Simulation summary

gas-phase reaction Bi(NEt2)3 → Bi(NHEt)(NEt2)2 + C2H4 by PBE0-D3(BJ) (remark: not checked against measurements) => Δ‡H at 298 K (one step) 239.2 kJ/mol, one-step entropy change on activation at 298 K and 1 bar -10 J/(mol K)
NbNiGe [No. 62], r2SCAN-relaxed structure, b < a < c by r2SCAN + spin-orbit coupling + Boltzmann transport with a constant relaxation time (remark: the same calculation in r2SCAN missed its lab check on Hall coefficients for a constant mean free path; so anisotropic that a polycrystal's value can lie far from the mean) => ordinary Hall coefficient for B ∥ a and ω_cτ ≪ 1 at 295 K (R_H < 0 for electrons) -1.86 ×10⁻¹⁰ m³/C, normal Hall coefficient at 295 K (low field along b, negative for n-type conduction) 0.673 ×10⁻¹⁰ m³/C, R_H (ordinary, B → 0, B ∥ c, T = 295 K, negative if electron-like) -4.06 ×10⁻¹⁰ m³/C, directionally averaged low-field Hall coefficient R_0 at T = 295 K -1.75 ×10⁻¹⁰ m³/C
InGaZnO4 with an amorphous structure, Ga atom (bonded to 4 O; 3.79 Å from the defect) at an O vacancy (charge +2; the missing O was bonded to 1 In, 2 Ga and 1 Zn; nearest metals In at 2.3 Å, Zn at 2.3 Å, Ga at 2.4 Å, Ga at 2.7 Å and Ga at 2.9 Å) by LAK on r2SCAN geometries (remark: such values missed their lab check; a learned potential made the glass; includes a lasting rearrangement of the glass) => ⁷¹Ga C_Q -18.9 MHz
HF adsorbed on bare β-Si3N4(10-10), coverage 0.76 per nm², intact by HSE06-D3//r2SCAN+rVV10 (remark: not checked against measurements; at best metastable, as a reacted form is lower in r2SCAN+rVV10) => energy of adsorption, negative when adsorption is favorable -0.63 eV
silicon (100) surface in the 2×1 reconstruction with one hydrogen atom bonded to each dimer atom, Cl atom (bonded to Ta; Cl-Ta 2.32 Å; one of 4 alike) of intact adsorbed TaCl5, surface concentration Γ = 0.85 nm⁻² by HSE06 ΔSCF on r2SCAN+rVV10 geometries (remark: its lab check passed, but had no case like this) => chlorine 2p3/2 ionisation energy referred to the adsorbate-free surface's vacuum level after calibration against a single measured line 203.85 eV
dmbd adsorbed on Al-terminated RuAl(100), dmbd: 2,3-dimethylbutadiene by rev-vdW-DF2 (remark: this method missed its lab check on binding energies) => harmonic free energy of adsorption at 10 Pa and 200 °C -0.65 eV, harmonic free energy of adsorption at 10 Pa and 300 °C -0.37 eV, harmonic free energy of adsorption at 10 Pa and 400 °C -0.09 eV
In-doped anatase TiO2 with 2 In substituting for Ti and 1 oxygen vacancy per 24 formula units, lowest arrangement found, stress-free, space group Pmm2, the ideal anatase cell's axes a ≤ b, single domain at 0 K and fixed strain by DFT (LDA) (remark: the same calculation in r2SCAN+rVV10 missed its lab check) => ΔD/(ε_0 ΔE) along a between E = ±1 MV/cm 54.8, P_ind along a at 1 MV/cm 4.76 μC cm⁻², energy storage density (ESD) for a field of 1 MV/cm parallel to a 2.32 J/cm³
electron-impact ion-pair formation from gas-phase WCl3(OH) yielding WCl3⁺ and OH⁻ by CCSD(T)//ωB97X-D3(BJ) (remark: not checked against measurements; a ground state's spin is unsure) => thermochemical threshold E_th(0 K) 10.59 eV
amorphous 4:2:3 indium-gallium-zinc oxide, O atom (bonded to 3 In and 1 Zn at 2.03 to 2.31 Å), sample 2, generated by quenching, no defect introduced by DFT-r2SCAN (remark: such values missed their lab check; a learned potential made the glass) => ¹⁷O QCC (C_Q) -2.40 MHz, EFG asymmetry parameter η 0.64
amorphous 3:1:2 indium-gallium-zinc oxide, O atom (neighbours Zn at 1.99 Å (which has 4 O), In at 2.14 Å (5 O), In at 2.30 Å (5 O), In at 2.39 Å (4 O); 2.97 Å from the defect) at an O vacancy (charge 0; the missing O was bonded to 3 In and 1 Zn; nearest metals Zn at 1.5 Å, In at 2.0 Å, In at 2.4 Å, In at 2.7 Å and In at 3.4 Å) by LAK on r2SCAN geometries (remark: such values missed their lab check; a learned potential made the glass; includes a lasting rearrangement of the glass) => ¹⁷O QCC (C_Q) -0.29 MHz, EFG asymmetry parameter η 0.82
gas-phase dissociative ionization e⁻ + GeH2MeCl → GeHMeCl + H⁺ + 2 e⁻ by PBE0-D3(BJ)//ωB97X-D3(BJ) (remark: not checked against measurements) => thermochemical threshold E_th(0 K) 17.02 eV
gas-phase reaction Ga(OtBu)3 → Ga(OH)(OtBu)2 + Me2C=CH2 by transition-state theory on CCSD(T)//PBE0-D3(BJ) (remark: not checked against measurements) => log10 of the HPL rate constant k∞ in s⁻¹ at 200 °C -13.2, log10 of the HPL rate constant k∞ in s⁻¹ at 300 °C -8.4, log10 of the HPL rate constant k∞ in s⁻¹ at 400 °C -4.9
reaction Ni(iPr-dad)* → Ni(CH3CH(CH2)NCHCHNCH(CH3)CH3)* + H* on Ni-terminated δ-Ni2Si(100) (axes b < a < c), iPr-dad: 1,4-diisopropyl-1,4-diazabutadiene by r2SCAN+rVV10//rev-vdW-DF2 (remark: the same calculation in rev-vdW-DF2 missed its lab check) => intrinsic activation energy of the surface step, from the adsorbed reactant 1.15 eV
amorphous In-Ga-Zn oxide (In:Ga:Zn = 1:1:4), O atom (bonded to 1 In and 3 Zn; 3.06 Å from the defect) at an O vacancy holding one H (charge +1; as H on metal; the missing O was bonded to 4 Zn; nearest metals Zn at 2.0 Å, Zn at 2.0 Å, Zn at 2.0 Å, Zn at 3.0 Å and Zn at 3.4 Å) by DFT-r2SCAN (remark: not checked against measurements; a learned potential made the glass; without the cell's charged background, about 0.2 eV higher per unit of positive charge; with the core hole its sign may differ) => initial-state ΔBE(O 1s) vs. the O mean in the defect-free film 0.45 eV, change in the atom's initial-state O 1s binding energy on introducing the defect 0.37 eV
vacancy-compensated Co-doped Pca2₁ ZrO2, Co on 6.25% of cation sites and vacancies on 3.12% of O sites, zero pressure, one Zr30Co2O62 SQS by DFT-PBEsol (remark: not checked against measurements) => a-axis length 5.240 angstrom, unit-cell edge b 5.045 angstrom, c-axis lattice parameter 5.089 angstrom
fourth transition state in the aqueous cleavage of the Ge-O bond of Ge(OH)2F-OSiH3 (a cluster model of SiGe's oxide) by F⁻, 3 further explicit waters, etchant at 1 mol/L, associative path; at this point: Ge-O breaks by B3LYP-D4/C-PCM => internuclear distance of the scissile Ge–O bond to the leaving group 2.553 angstrom, imaginary frequency magnitude 53 1/cm